Relaxed structures from a DFT study of interstitial C near the interface of Al2O3 on 4H-SiC(0001)

They can include metastable forms and reference structures, such as a clean host or a free molecule. Learned potentials proposed many of the starting structures, and made any amorphous part.

A periodic cell (Al50C76H4O81Si75, charge -4), relaxed in r2SCAN:
286
Lattice="11.0974 0 0 -0.4268 11.0892 0 0.2194 0.2714 24.2736" pbc="T T T"
C 8.198 0.806 0.137
C 10.367 3.132 0.233
C 7.353 3.76 0.223
C 4.321 4.485 0.161
C 6.493 6.694 0.164
C 0.443 8.222 0.201
C 5.607 9.666 0.222
C 0.044 0.169 0.282
C 5.208 1.56 0.336
C 3.465 7.589 0.323
C 8.685 8.944 0.271
C 2.631 10.559 0.306
C 2.256 2.395 0.358
C 1.325 5.291 0.375
C 9.478 6.016 0.415
Si 4.765 6.238 0.734
Si 6.51 0.293 0.802
Si 8.648 2.541 0.78
Si 5.641 3.311 0.833
Si 1.721 7.068 0.842
Si 6.901 8.439 0.773
Si 0.887 9.95 0.79
Si 0.495 1.894 0.875
Si 7.747 5.486 0.856
Si 3.938 9.278 0.922
Si 9.017 10.715 0.876
Si 3.519 1.135 0.993
Si 2.673 4.111 0.975
Si 10.733 4.787 1.038
Si 9.932 7.732 0.973
C 6.488 0.345 2.732
C 8.627 2.562 2.721
C 5.625 3.32 2.747
C 4.754 6.277 2.691
C 6.922 8.473 2.708
C 0.925 9.983 2.726
C 3.495 1.124 2.836
C 0.519 1.86 2.776
C 2.642 4.08 2.833
C 7.75 5.518 2.762
C 1.778 7.023 2.762
C 9.899 7.748 2.834
C 3.91 9.271 2.802
C 9.033 10.705 2.768
C 10.741 4.795 2.875
Si 5.199 8 3.348
Si 1.775 0.607 3.393
Si 9.893 1.346 3.379
Si 6.914 2.075 3.353
Si 3.932 2.849 3.428
Si 0.935 3.566 3.446
Si 9.018 4.283 3.41
Si 6.038 5.049 3.368
Si 3.067 5.814 3.398
Si 0.086 6.53 3.444
Si 8.177 7.247 3.39
Si 2.202 8.752 3.387
Si 10.321 9.485 3.393
Si 7.327 10.201 3.368
Si 4.363 10.969 3.413
C 1.775 0.602 5.281
C 9.886 1.348 5.277
C 6.899 2.082 5.262
C 3.916 2.837 5.309
C 0.932 3.563 5.322
C 9.027 4.297 5.302
C 6.038 5.049 5.271
C 3.061 5.796 5.296
C 0.079 6.522 5.323
C 8.175 7.255 5.285
C 5.193 7.995 5.26
C 2.2 8.738 5.288
C 10.317 9.483 5.282
C 7.323 10.205 5.267
C 4.343 10.962 5.294
Si 6.476 0.354 5.896
Si 3.483 1.101 5.904
Si 0.497 1.831 5.91
Si 8.597 2.573 5.907
Si 5.628 3.325 5.906
Si 2.635 4.071 5.936
Si 10.743 4.795 5.937
Si 7.747 5.535 5.912
Si 4.767 6.279 5.916
Si 1.782 7.016 5.942
Si 9.884 7.756 5.912
Si 6.893 8.486 5.904
Si 3.915 9.229 5.904
Si 0.923 9.967 5.91
Si 9.029 10.707 5.894
C 6.465 0.349 7.771
C 3.477 1.097 7.773
C 0.493 1.828 7.779
C 8.589 2.572 7.788
C 5.625 3.326 7.786
C 2.628 4.064 7.817
C 10.742 4.793 7.819
C 7.752 5.538 7.791
C 4.762 6.274 7.8
C 1.777 7.006 7.826
C 9.88 7.755 7.783
C 6.887 8.486 7.786
C 3.909 9.226 7.792
C 0.92 9.959 7.781
C 9.023 10.704 7.772
Si 11.163 0.099 8.406
Si 8.161 0.837 8.406
Si 5.19 1.592 8.392
Si 2.201 2.328 8.418
Si 10.304 3.054 8.411
Si 7.324 3.827 8.441
Si 4.339 4.55 8.448
Si 9.457 6.037 8.44
Si 6.47 6.761 8.444
Si 0.486 8.238 8.443
Si 8.593 8.977 8.421
Si 5.616 9.716 8.441
Si 2.621 10.461 8.417
Si 1.351 5.286 8.499
Si 3.484 7.506 8.458
C 5.184 1.595 10.245
C 8.141 0.824 10.284
C 2.198 2.319 10.29
C 10.287 3.033 10.273
C 7.328 3.836 10.346
C 4.336 4.537 10.335
C 9.467 6.048 10.305
C 6.47 6.755 10.313
C 3.482 7.512 10.341
C 0.482 8.238 10.313
C 8.585 8.977 10.29
C 5.612 9.715 10.341
C 2.612 10.466 10.293
C 10.727 11.177 10.275
C 1.349 5.275 10.424
Si 6.427 0.359 10.932
Si 3.482 1.098 10.883
Si 0.488 1.813 10.874
Si 8.575 2.541 10.852
Si 5.62 3.302 10.914
Si 3.897 9.245 10.942
Si 0.907 9.957 10.936
Si 9.013 10.691 10.875
Si 2.637 4.016 11.006
Si 10.694 4.764 10.951
Si 7.782 5.588 11.008
Si 4.768 6.273 10.959
Si 1.77 7.038 11.024
Si 9.876 7.769 10.954
Si 6.889 8.466 10.99
H 0.511 1.772 12.347
H 4.773 6.256 12.438
O 3.62 1.143 12.531
O 8.435 2.423 12.495
O 10.469 4.59 12.504
O 9.072 10.719 12.505
O 6.255 0.484 12.565
O 5.604 3.135 12.567
O 2.797 3.792 12.602
O 7.927 5.743 12.626
O 1.824 7.243 12.612
O 9.759 7.909 12.6
O 6.939 8.323 12.583
O 3.815 9.436 12.562
O 0.877 9.876 12.565
Al 3.984 2.756 13.471
Al 4.266 10.982 13.525
Al 6.868 2.181 13.638
Al 9.263 3.952 13.618
Al 8.073 7.378 13.584
Al 2.135 8.67 13.651
Al 10.155 9.392 13.724
Al 9.524 0.943 13.762
O 10.225 2.507 14.148
O 7.934 0.915 14.548
O 5.04 1.622 14.529
O 7.619 3.643 14.486
O 10.369 11.061 14.5
O 8.698 8.795 14.642
O 2.749 10.337 14.564
O 0.563 8.944 14.739
O 4.071 3.974 14.795
O 3.247 7.87 14.815
O 1.912 1.558 14.896
O 9.603 5.09 14.942
Al 1.033 10.916 14.887
Al 0.55 2.574 15.131
O 1.016 4.28 15.09
O 5.227 10.351 15.052
Al 2.619 4.861 15.2
O 7.572 6.714 15.24
Al 7.89 4.988 15.693
Al 6.734 11.013 15.733
Al 3.866 9.396 15.831
Al 10.946 5.365 16.041
Al 4.789 1.121 16.236
O 0.702 6.808 16.25
Al 8.122 8.259 16.287
Al 4.671 4.173 16.513
Al 3.227 7.196 16.467
Al 0.386 8.495 16.576
O 10.91 2.215 16.729
O 4.797 8.084 16.739
O 0.635 10.538 16.66
O 6.474 1.21 16.843
O 6.445 4.16 16.768
C 3.255 5.378 16.932
O 7.433 9.926 16.889
O 2.324 8.681 17
O 3.566 10.864 17.043
O 4.229 2.53 17.186
O 9.703 8.418 17.159
O 8.993 5.009 17.252
Al 0.311 0.778 17.604
Al 6.931 2.71 17.73
O 0.315 4.596 17.667
O 7.274 7.341 17.762
Al 10.084 3.449 17.864
Al 2 10.278 17.875
O 8.604 2.498 18.138
Al 1.94 5.008 18.281
Al 5.502 7.692 18.314
O 1.934 0.945 18.373
Al 8.603 6.338 18.375
Al 3.33 1.991 18.61
O 0.61 8.864 18.64
O 9.73 11.116 18.578
Al 7.156 10.244 18.657
O 5.619 9.476 18.923
Al 9.942 8.922 19.005
O 2.42 3.415 19.193
O 3.831 7.654 19.158
O 10.667 2.553 19.368
O 6.238 3.284 19.355
O 9.777 7.121 19.41
Al 2.09 8.048 19.39
Al 9.249 1.322 19.462
O 1.639 6.229 19.532
O 2.646 9.866 19.488
O 7.412 0.753 19.555
O 4.628 1.068 19.557
O 5.616 6.228 19.567
O 8.206 9.243 19.595
Al 4.292 10.343 19.633
O 8.262 5.266 19.779
Al 6.593 4.902 19.996
Al 1.066 2.843 20.201
Al 6.029 1.902 20.46
Al 4.265 6.876 20.692
Al 9.445 6.223 20.928
O 10.188 9.46 20.951
O 1.619 1.378 21.099
O 9.68 0.869 21.181
O 0.775 4.232 21.214
O 2.491 7.768 21.248
Al 1.596 6.013 21.362
Al 8.446 9.117 21.375
O 4.364 10.092 21.384
O 3.498 5.421 21.496
O 4.553 2.557 21.623
Al -0.148 11.125 21.575
O 11.003 6.871 21.729
O 8.209 7.316 21.683
O 7.327 2.233 21.811
O 6.52 4.972 21.83
O 5.526 7.722 21.771
O 7.146 10.224 22.002
Al 3.1 1.518 22.118
O 9.328 4.657 22.068
Al 2.785 9.405 22.053
O 1.109 9.861 22.058
Al 8.343 0.779 22.382
Al 7.765 3.863 22.538
Al 6.76 6.699 22.463
Al -0.065 8.543 22.469
Al 5.537 9.423 22.543
Al 4.054 4.117 22.552
Al 10.961 4.252 22.727
O 9.334 9.157 23.127
O 2.972 11.159 23.117
O 11.131 0.693 23.176
O 2.686 2.899 23.166
O 1.289 5.354 23.223
O 3.759 8.564 23.301
H 5.393 1.819 23.517
H 9.761 6.333 23.602

A periodic cell (Al50C76H4O81Si75, charge +1, net moment 1 μB), relaxed in r2SCAN:
286
Lattice="11.0974 0 0 -0.4268 11.0892 0 0.2194 0.2714 24.2736" pbc="T T T"
C 8.158 0.79 0.126
C 10.302 3.071 0.232
C 7.29 3.738 0.227
C 4.256 4.43 0.185
C 6.461 6.648 0.234
C 0.416 8.2 0.216
C 5.564 9.622 0.187
C 0.035 0.084 0.3
C 5.149 1.508 0.322
C 3.405 7.501 0.276
C 8.656 8.907 0.265
C 2.564 10.467 0.295
C 2.19 2.328 0.385
C 1.268 5.227 0.39
C 9.435 5.97 0.438
Si 6.463 0.258 0.808
Si 8.582 2.511 0.802
Si 4.715 6.179 0.771
Si 6.869 8.392 0.798
Si 0.434 1.832 0.893
Si 5.582 3.26 0.85
Si 7.705 5.44 0.914
Si 1.679 7.007 0.875
Si 3.9 9.197 0.903
Si 0.848 9.889 0.893
Si 8.976 10.675 0.862
Si 3.466 1.063 0.992
Si 2.613 4.045 1.013
Si 9.89 7.691 0.994
Si 10.679 4.731 1.063
C 6.441 0.287 2.733
C 8.572 2.51 2.738
C 4.707 6.214 2.715
C 6.879 8.429 2.722
C 3.444 1.048 2.838
C 0.463 1.793 2.791
C 5.573 3.257 2.76
C 7.704 5.461 2.8
C 1.722 6.957 2.784
C 3.862 9.193 2.781
C 0.884 9.916 2.787
C 8.995 10.658 2.765
C 2.59 4.013 2.86
C 10.689 4.73 2.895
C 9.853 7.697 2.85
Si 1.727 0.548 3.43
Si 9.841 1.292 3.406
Si 6.863 2.017 3.374
Si 3.884 2.778 3.446
Si 8.967 4.223 3.442
Si 5.989 4.983 3.396
Si 3.017 5.748 3.424
Si 8.132 7.193 3.415
Si 5.157 7.937 3.363
Si 2.157 8.681 3.417
Si 10.269 9.431 3.428
Si 7.287 10.153 3.386
Si 4.315 10.9 3.419
Si 0.881 3.5 3.472
Si 0.03 6.468 3.468
C 1.728 0.544 5.324
C 9.84 1.29 5.312
C 6.851 2.018 5.287
C 3.87 2.765 5.333
C 8.976 4.232 5.331
C 5.989 4.981 5.299
C 3.012 5.73 5.322
C 0.024 6.46 5.346
C 8.128 7.198 5.31
C 5.146 7.937 5.277
C 2.156 8.676 5.314
C 10.266 9.428 5.32
C 7.278 10.153 5.294
C 4.294 10.896 5.313
C 0.88 3.497 5.351
Si 6.426 0.296 5.926
Si 3.437 1.038 5.941
Si 8.548 2.51 5.938
Si 5.582 3.254 5.933
Si 7.698 5.473 5.933
Si 4.722 6.217 5.927
Si 9.835 7.698 5.94
Si 6.848 8.429 5.923
Si 3.867 9.167 5.925
Si 0.876 9.905 5.943
Si 8.98 10.654 5.934
Si 0.45 1.772 5.955
Si 2.589 3.998 5.952
Si 10.687 4.731 5.955
Si 1.729 6.953 5.952
C 6.407 0.292 7.823
C 3.427 1.037 7.839
C 0.449 1.768 7.85
C 8.538 2.509 7.831
C 5.579 3.252 7.83
C 2.586 3.991 7.845
C 10.686 4.728 7.841
C 7.705 5.475 7.819
C 4.722 6.212 7.816
C 1.723 6.942 7.839
C 9.834 7.699 7.824
C 6.842 8.426 7.813
C 3.857 9.164 7.824
C 0.875 9.895 7.835
C 8.974 10.652 7.827
Si 4.301 4.488 8.447
Si 3.433 7.431 8.444
Si 8.104 0.782 8.457
Si 5.133 1.529 8.458
Si 2.157 2.271 8.479
Si 10.246 2.997 8.45
Si 7.28 3.767 8.469
Si 1.298 5.216 8.469
Si 9.408 5.979 8.459
Si 6.431 6.699 8.459
Si 0.44 8.17 8.472
Si 8.544 8.922 8.452
Si 5.568 9.649 8.456
Si 2.577 10.399 8.458
Si 10.691 11.122 8.458
C 10.222 2.988 10.331
C 4.305 4.482 10.337
C 9.423 5.995 10.337
C 6.438 6.691 10.348
C 3.42 7.416 10.334
C 8.535 8.926 10.336
C 8.069 0.774 10.362
C 5.112 1.537 10.37
C 2.152 2.281 10.434
C 7.28 3.785 10.39
C 1.298 5.198 10.376
C 0.446 8.158 10.385
C 5.553 9.634 10.357
C 2.575 10.399 10.375
C 10.692 11.104 10.352
Si 0.404 1.761 10.925
Si 8.51 2.498 10.919
Si 5.581 3.268 10.949
Si 4.737 6.212 10.945
Si 3.854 9.122 10.918
Si 8.95 10.644 10.919
Si 6.352 0.263 10.996
Si 3.411 1.029 10.973
Si 2.614 4.031 10.978
Si 10.661 4.725 10.953
Si 7.752 5.527 11.045
Si 1.722 6.909 10.967
Si 9.815 7.715 10.99
Si 6.836 8.406 11.003
Si 0.878 9.872 10.992
H 0.362 1.709 12.395
H 4.713 6.206 12.436
O 10.579 4.685 12.541
O 6.073 0.262 12.62
O 8.4 2.45 12.586
O 5.579 3.222 12.628
O 2.853 4.174 12.642
O 1.837 6.866 12.639
O 6.844 8.267 12.608
O 3.764 9.111 12.573
O 0.945 9.691 12.65
O 9.008 10.722 12.559
O 7.977 5.679 12.687
O 9.681 7.903 12.653
O 3.456 1.001 12.814
Al 4.333 10.55 13.536
Al 8.022 7.399 13.589
C 2.294 1.094 13.726
Al 9.536 1.084 13.748
Al 4.07 3.182 13.723
Al 9.327 4.17 13.663
Al 2.122 8.419 13.65
Al 9.968 9.437 13.716
Al 6.893 2.423 13.821
Al 2.558 5.529 13.928
O 10.33 2.659 14.124
O 2.375 2.317 14.382
O 10.358 11.093 14.461
O 7.94 1.06 14.608
O 7.746 3.803 14.627
O 8.56 8.908 14.643
O 2.856 9.894 14.614
Al 0.994 10.645 14.638
O 5.179 2.097 14.701
O 3.998 4.61 14.811
O 2.883 7.118 14.756
O 0.449 8.832 14.79
O 1.268 4.69 14.948
Al 0.723 2.98 14.956
O 9.764 5.265 15.062
O 5.227 10.431 15.157
O 7.579 6.805 15.274
Al 7.939 5.147 15.787
Al 6.729 11.191 15.806
Al 0.123 5.574 16.003
Al 3.892 9.592 16.118
Al 4.802 1.449 16.284
Al 8.107 8.381 16.272
Al 4.487 4.485 16.499
Al 2.848 7.193 16.521
O 0.678 10.726 16.527
O 11.133 2.446 16.561
O 0.977 6.956 16.632
Al 0.377 8.662 16.663
O 6.281 4.414 16.81
O 4.573 7.995 16.842
O 6.444 1.402 16.919
O 2.359 8.902 16.919
O 7.375 10.028 16.937
O 3.511 11.162 16.965
O 4.061 2.834 17.151
O 9.694 8.479 17.15
O 8.938 5.099 17.339
O 3.266 5.588 17.328
Al 0.294 0.96 17.483
O 0.383 4.754 17.634
Al 6.905 2.96 17.73
Al 10.105 3.599 17.731
O 7.294 7.453 17.753
Al 1.976 10.506 17.812
O 8.601 2.632 18.017
O 1.888 1.141 18.329
Al 5.633 7.791 18.256
Al 8.662 6.498 18.391
Al 1.894 5.203 18.46
O 9.717 11.256 18.49
Al 3.3 2.162 18.606
O 0.572 9.104 18.596
Al 7.111 10.345 18.706
O 5.536 9.509 18.906
Al 9.899 9.113 18.991
O 10.674 2.643 19.198
O 2.394 3.591 19.235
O 2.677 10.068 19.35
Al 9.2 1.476 19.366
O 6.195 3.476 19.372
O 9.828 7.274 19.445
O 7.408 0.861 19.531
O 4.627 1.209 19.471
O 5.357 6.475 19.548
O 8.191 9.339 19.617
O 1.687 6.478 19.707
Al 4.297 10.484 19.704
O 8.142 5.523 19.781
Al 1.785 8.466 19.82
Al 6.481 5.138 19.971
Al 1.02 2.862 20.131
Al 5.926 2.072 20.474
O 3.404 8.188 20.577
Al 9.431 6.306 20.947
O 10.207 9.725 20.944
O 1.527 1.378 21.033
Al 4.405 6.927 21.093
O 9.634 1.19 21.18
O 0.663 4.203 21.193
Al 8.518 9.206 21.417
Al 11.163 0.28 21.49
Al 1.49 5.839 21.453
O 1.365 9.093 21.517
O 4.509 10.365 21.462
O 4.416 2.576 21.605
O 3.406 5.495 21.614
O 8.269 7.417 21.717
O 7.206 2.353 21.803
O 6.443 5.162 21.8
O 11.011 6.859 21.76
O 5.723 7.909 21.871
O 9.241 4.705 22.033
O 7.271 10.388 21.962
Al 2.984 1.451 22.136
Al 3.018 9.35 22.053
Al 8.276 0.966 22.377
Al 7.651 3.971 22.539
Al -0.007 8.536 22.542
Al 5.76 9.628 22.497
Al 3.921 4.081 22.626
Al 6.876 6.805 22.582
Al 10.832 4.206 22.748
O 2.732 10.966 23.043
O 0.37 0.37 23.147
O 3.49 8.026 23.113
O 9.361 9.163 23.121
O 2.591 2.824 23.182
O 1.217 5.256 23.233
H 5.344 1.771 23.502
H 9.706 6.288 23.624

A periodic cell (Al50C76H4O81Si75, charge +1, net moment 1 μB), relaxed in r2SCAN:
286
Lattice="11.0974 0 0 -0.4268 11.0892 0 0.2194 0.2714 24.2736" pbc="T T T"
C 8.156 0.782 0.127
C 10.302 3.06 0.218
C 7.291 3.731 0.216
C 4.256 4.422 0.177
C 6.46 6.64 0.228
C 0.418 8.187 0.219
C 5.564 9.613 0.18
C 0.035 0.075 0.296
C 5.151 1.498 0.315
C 3.404 7.492 0.265
C 8.661 8.898 0.256
C 2.563 10.458 0.291
C 2.188 2.318 0.38
C 1.267 5.213 0.373
C 9.436 5.961 0.428
Si 6.462 0.249 0.806
Si 8.583 2.504 0.794
Si 5.584 3.252 0.841
Si 4.715 6.171 0.764
Si 6.87 8.384 0.787
Si 0.435 1.823 0.888
Si 7.707 5.432 0.904
Si 1.683 6.992 0.868
Si 3.9 9.186 0.895
Si 0.85 9.88 0.891
Si 8.979 10.666 0.857
Si 3.468 1.055 0.984
Si 2.614 4.035 1.005
Si 10.681 4.72 1.05
Si 9.891 7.679 0.992
C 6.449 0.277 2.726
C 8.582 2.502 2.727
C 5.582 3.249 2.749
C 4.714 6.206 2.705
C 6.888 8.42 2.71
C 3.452 1.039 2.828
C 0.472 1.784 2.783
C 7.713 5.452 2.79
C 1.731 6.945 2.776
C 9.862 7.686 2.844
C 3.869 9.182 2.772
C 0.894 9.905 2.781
C 9.005 10.647 2.756
C 2.598 4.005 2.851
C 10.699 4.72 2.882
Si 1.737 0.538 3.422
Si 9.851 1.282 3.395
Si 6.873 2.009 3.364
Si 3.894 2.769 3.435
Si 8.978 4.215 3.431
Si 5.999 4.976 3.385
Si 3.028 5.739 3.417
Si 8.141 7.184 3.405
Si 5.167 7.927 3.354
Si 2.167 8.67 3.411
Si 10.28 9.42 3.42
Si 7.298 10.142 3.376
Si 4.324 10.889 3.41
Si 0.891 3.49 3.463
Si 0.042 6.456 3.461
C 1.745 0.533 5.314
C 9.859 1.278 5.298
C 6.869 2.008 5.275
C 3.887 2.755 5.32
C 0.897 3.486 5.341
C 8.994 4.223 5.319
C 6.006 4.975 5.286
C 3.029 5.72 5.314
C 0.043 6.448 5.34
C 8.145 7.19 5.299
C 5.162 7.928 5.268
C 2.173 8.664 5.308
C 10.286 9.416 5.309
C 7.297 10.14 5.279
C 4.31 10.884 5.299
Si 6.444 0.282 5.909
Si 3.456 1.026 5.93
Si 0.468 1.761 5.945
Si 8.57 2.499 5.923
Si 5.599 3.248 5.916
Si 2.607 3.988 5.94
Si 10.707 4.718 5.949
Si 7.717 5.466 5.917
Si 4.738 6.209 5.92
Si 1.749 6.942 5.949
Si 9.855 7.688 5.93
Si 6.865 8.419 5.914
Si 3.884 9.157 5.92
Si 0.896 9.895 5.937
Si 9.001 10.641 5.919
C 6.435 0.275 7.797
C 3.457 1.025 7.82
C 0.476 1.756 7.837
C 8.571 2.496 7.813
C 5.605 3.249 7.806
C 2.609 3.981 7.83
C 10.713 4.714 7.838
C 7.732 5.47 7.799
C 4.742 6.205 7.812
C 1.749 6.931 7.84
C 9.86 7.687 7.812
C 6.863 8.414 7.805
C 3.879 9.155 7.819
C 0.902 9.885 7.829
C 9.002 10.636 7.808
Si 8.13 0.765 8.425
Si 5.17 1.519 8.428
Si 10.279 2.98 8.448
Si 7.312 3.758 8.432
Si 4.32 4.478 8.434
Si 9.435 5.968 8.443
Si 6.454 6.685 8.447
Si 8.568 8.908 8.436
Si 10.717 11.112 8.445
Si 2.19 2.257 8.464
Si 1.328 5.201 8.466
Si 3.459 7.429 8.45
Si 0.467 8.161 8.466
Si 5.587 9.639 8.451
Si 2.603 10.395 8.461
C 8.105 0.752 10.314
C 5.174 1.533 10.308
C 10.265 2.966 10.345
C 7.328 3.779 10.336
C 4.326 4.469 10.331
C 9.457 5.982 10.321
C 6.465 6.672 10.341
C 8.56 8.908 10.319
C 10.719 11.096 10.341
C 2.199 2.262 10.393
C 1.334 5.181 10.38
C 3.45 7.416 10.351
C 0.475 8.148 10.38
C 5.574 9.623 10.36
C 2.604 10.404 10.376
Si 0.472 1.742 10.924
Si 8.531 2.471 10.876
Si 5.634 3.256 10.881
Si 4.762 6.196 10.941
Si 3.868 9.133 10.945
Si 8.975 10.631 10.882
Si 6.396 0.262 10.975
Si 3.493 1.046 10.996
Si 2.638 3.986 10.974
Si 10.696 4.713 10.95
Si 7.788 5.506 11.009
Si 1.75 6.896 10.967
Si 9.842 7.702 10.973
Si 6.858 8.391 10.99
Si 0.902 9.871 10.985
H 0.516 1.679 12.407
H 4.729 6.174 12.435
O 8.342 2.386 12.523
O 10.608 4.706 12.542
O 8.997 10.696 12.523
O 6.157 0.262 12.599
O 5.684 3.271 12.552
O 1.854 6.86 12.642
O 9.693 7.88 12.642
O 6.863 8.22 12.591
O 3.725 9.191 12.617
O 3.64 1.104 12.676
O 2.838 4.046 12.677
O 8.036 5.628 12.668
O 0.894 9.69 12.651
Al 4.225 10.788 13.437
Al 4.233 3.174 13.601
Al 9.258 4.254 13.591
Al 8.05 7.393 13.576
Al 2.105 8.482 13.626
Al 9.472 1.051 13.694
Al 9.971 9.43 13.676
Al 6.946 2.424 13.785
Al 2.551 5.501 13.94
O 10.171 2.661 14.018
O 10.327 11.098 14.414
O 7.935 1.046 14.612
O 7.739 3.83 14.594
O 8.562 8.905 14.624
O 2.682 10.087 14.607
O 5.327 2.188 14.668
C 1.859 1.634 14.829
O 4.01 4.581 14.767
O 2.845 7.148 14.753
O 0.384 8.843 14.847
Al 0.872 10.632 14.834
Al 0.374 3.061 15.017
O 1.266 4.631 14.981
O 2.966 1.959 15.132
O 9.811 5.175 15.083
O 5.076 10.611 15.143
O 7.623 6.779 15.251
Al 7.922 5.122 15.806
Al 6.67 11.22 15.798
Al 0.131 5.563 16.05
Al 3.788 9.692 16.093
Al 4.769 1.45 16.192
Al 8.076 8.383 16.247
Al 4.504 4.498 16.468
Al 2.833 7.238 16.515
O 10.869 2.467 16.592
O 0.536 10.769 16.638
O 0.972 6.948 16.671
Al 0.319 8.631 16.719
O 6.305 4.445 16.804
O 4.511 8.078 16.822
O 6.41 1.406 16.923
O 2.28 8.959 16.887
O 7.309 10.022 16.904
O 3.452 11.213 17.024
O 4.161 2.866 17.183
O 9.636 8.442 17.177
O 8.954 5.156 17.343
O 3.272 5.61 17.294
Al 0.184 1.057 17.607
O 0.386 4.726 17.668
O 7.234 7.46 17.714
Al 6.82 2.959 17.755
Al 10.024 3.651 17.799
Al 1.904 10.549 17.846
O 8.517 2.717 18.159
Al 5.583 7.819 18.234
O 1.849 1.216 18.332
Al 8.633 6.563 18.382
Al 1.915 5.209 18.455
O 9.612 11.244 18.529
Al 3.33 2.174 18.584
O 0.527 9.095 18.612
Al 7.075 10.345 18.694
O 5.493 9.521 18.899
Al 9.854 9.145 19.027
O 10.692 2.566 19.161
O 2.421 3.605 19.229
Al 9.122 1.482 19.416
O 6.126 3.492 19.392
O 2.619 10.087 19.369
O 4.597 1.21 19.492
O 5.32 6.495 19.532
O 9.804 7.296 19.465
O 7.355 0.847 19.551
O 8.126 9.313 19.618
O 1.679 6.481 19.7
Al 4.256 10.489 19.701
O 8.106 5.558 19.761
Al 1.746 8.467 19.834
Al 6.448 5.157 19.96
Al 1.041 2.845 20.096
Al 5.89 2.076 20.49
O 3.375 8.202 20.571
Al 9.406 6.306 20.943
O 10.164 9.76 20.907
O 1.513 1.372 21.03
Al 4.379 6.94 21.088
O 9.608 1.219 21.203
O 0.649 4.185 21.161
Al 1.477 5.823 21.439
Al 8.497 9.202 21.418
Al 11.137 0.292 21.494
O 1.329 9.092 21.527
O 4.489 10.363 21.459
O 4.4 2.573 21.616
O 3.393 5.496 21.606
O 8.257 7.416 21.731
O 7.185 2.354 21.805
O 6.43 5.166 21.792
O 11.001 6.846 21.755
O 5.707 7.909 21.863
O 9.231 4.695 22.009
O 7.26 10.387 21.971
Al 2.966 1.448 22.135
Al 2.993 9.353 22.054
Al 8.251 0.967 22.392
Al 7.637 3.973 22.528
Al 5.743 9.627 22.49
Al 3.908 4.082 22.622
Al 6.856 6.803 22.578
Al -0.01 8.504 22.567
Al 10.825 4.186 22.726
O 2.718 10.964 23.04
O 0.369 0.37 23.144
O 3.478 8.021 23.101
O 9.372 9.16 23.109
O 2.573 2.824 23.177
O 1.21 5.24 23.215
H 5.344 1.761 23.495
H 9.707 6.277 23.614
